Computed values

r²SCAN+rVV10 with HSE06 band edges run on P42/mnm GeO2(110) on P21 Te2O5(001) finished: valence band step from Te2O5 to GeO2 = -0.125 eV, conduction band step from Te2O5 to GeO2 = 0.290 eV
r²SCAN+rVV10 run on Pnnm CaCl2(010) on P63/mmc AgAlO2(10-10) finished: interface separation energy = 0.716 J/m2, minimum interfacial distance = 2.37 angstrom, interface dipole Δ = 1.55 eV
r2SCAN meta-GGA run on ordered In0.75Ga0.25N [Pmn2_1] finished: K_0 = 152 GPa
r²SCAN+rVV10 with HSE06 band edges run on SrSnO3 (010) on a SrTiO3 (100) substrate finished: valence band step from SrTiO3 to SrSnO3 = -0.495 eV, conduction band step from SrTiO3 to SrSnO3 = -0.257 eV
r²SCAN+rVV10 with HSE06 band edges run on SrNiF6 (11-20) on a monoclinic Ga2O3 (100) substrate finished: valence band step from Ga2O3 to SrNiF6 = -2.34 eV, conduction band step from Ga2O3 to SrNiF6 = -2.67 eV
r²SCAN+rVV10 with HSE06 band edges run on ScN (100) on a SiC (110) (F-43m) substrate finished: valence band step from SiC to ScN = 0.630 eV, conduction band step from SiC to ScN = -0.671 eV
r²SCAN+rVV10 run on TaBO4 (110)/TiO2 (101) (P4_2/mnm) interface finished: interface separation energy = 2.23 J/m2, minimum interfacial distance = 1.85 angstrom, interface dipole Δ = 1.34 eV
r²SCAN+rVV10 with HSE06 band edges run on NaCl (100) on an AgCl (100) substrate, coincidence cell 2 finished: valence band step from AgCl to NaCl = -1.50 eV, conduction band step from AgCl to NaCl = 2.82 eV
r²SCAN+rVV10 with HSE06 band edges run on Pt (111)/TeO2 (101) interface (remark: this method failed a lab check: a barrier's change between two metals on one substrate) finished: electron injection barrier = 1.99 eV, hole injection barrier = 2.14 eV
r2SCAN meta-GGA run on Ag3Ti electrode on ZrO2 (remark: a learned potential made the glass; this method failed a lab check: effective work function on HfO₂) finished: WF_eff = 3.89 eV
r2SCAN meta-GGA run on HfNF [P2_1/m] finished: formation energy = -2.86 eV/atom
r²SCAN+rVV10 with HSE06 band edges run on Fm-3m PbF2(111) on P63mc CdSe(0001)A, fit 2 finished: valence band step from CdSe to PbF2 = -1.84 eV, conduction band step from CdSe to PbF2 = 2.13 eV
r²SCAN+rVV10 run on Y2Ti2O7 (110)/Ge (110) interface finished: interface separation energy = 0.805 J/m2, minimum interfacial distance = 1.92 angstrom, interface dipole Δ = -1.26 eV
r2SCAN meta-GGA run on Na3CuTa4O12 [P4_2/nmc] finished: modulus of elasticity in shear = 108 GPa, modulus of elasticity in tension = 267 GPa
r²SCAN+rVV10 run on Fm-3m MgO(100) on R-3m LiRhO2(10-14) finished: interface separation energy = 2.77 J/m2, minimum interfacial distance = 2.07 angstrom, interface dipole Δ = -0.725 eV
r2SCAN meta-GGA run on Ti2Ta5V2Ge3C6 [P6_3/mmc] finished: formation energy = -0.61 eV/atom
r²SCAN+rVV10 with HSE06 band edges run on bilayer with SnS2 on top of WSSe finished: conduction band step from WSSe to SnS2 = -1.56 eV
r²SCAN+rVV10 run on P63mc ZnO(0001)A on P21/c Ag2SiS3(10-1) finished: interface separation energy = 0.728 J/m2, minimum interfacial distance = 1.63 angstrom, interface dipole Δ = -0.568 eV
r²SCAN+rVV10 run on Ru(0001) on ZnWO4(010) (wolframite structure) finished: interfacial distance = 1.93 angstrom
r²SCAN+rVV10 run on bilayer with SnS2 on top of SiH (remark: unreliable, as it has next to no gap) finished: binding energy E_b = 8.05 meV/Å^2, interlayer distance = 2.77 angstrom, interface dipole Δ = 0.0149 eV
r²SCAN+rVV10 with HSE06 band edges run on PtS2 (0001) on a tetragonal HfO2 (101) substrate finished: valence band step from HfO2 to PtS2 = 1.77 eV, conduction band step from HfO2 to PtS2 = -3.33 eV
r2SCAN meta-GGA run on Zn4TeS3 [I-42m] finished: theoretical direct band gap = 2.12 eV
r²SCAN+rVV10 run on Pnma Co2Si(101) on C2/m TaAs2(20-1) finished: interface separation energy = 3.27 J/m2, minimum interfacial distance = 2.24 angstrom, V_CPD = -0.212 eV
DFT (PBEsol) run on KY4CoNi2C9 [Pmn2_1] finished: magnetic moment = 0.00 Bohr magnetons per atom
r²SCAN+rVV10 run on NaF (100)/CsS (011) interface finished: interface separation energy = 0.226 J/m2, minimum interfacial distance = 3.05 angstrom, interface dipole Δ = 0.304 eV
r²SCAN+rVV10 run on BiOCl (001)/CuBSe2 (101) interface finished: interface separation energy = 0.255 J/m2, minimum interfacial distance = 2.44 angstrom, interface dipole Δ = -0.511 eV
r²SCAN+rVV10 run on hexagonal La (0001)/Bi2Al4O9 (010) interface finished: minimum interfacial distance = 2.21 angstrom, interface dipole Δ = 0.875 eV
r2SCAN meta-GGA run on Th2Zr2Ir [I4/mmm], (001) surface finished: surface formation energy = 0.83 J/m2
r²SCAN+rVV10 run on Fm-3m NdSe(100) on Fm-3m LaSe(100) finished: interface separation energy = 1.56 J/m2, minimum interfacial distance = 2.98 angstrom, V_CPD = 0.226 eV
r²SCAN+rVV10 run on ScS (100)/CoGe2 (110) interface finished: minimum interfacial distance = 2.19 angstrom, V_CPD = -1.82 eV
HSE06 + spin-orbit coupling run on CdTe/MgTe on CdTe(110) finished: conduction band step from CdTe to MgTe = 0.954 eV, valence band step from MgTe to CdTe = 0.671 eV, theoretical E_g(CdTe) = 1.27 eV, theoretical E_g(MgTe) = 2.89 eV
r²SCAN+rVV10 run on TiN (100)/RbF (100) interface finished: minimum interfacial distance = 2.13 angstrom, interface dipole Δ = 2.07 eV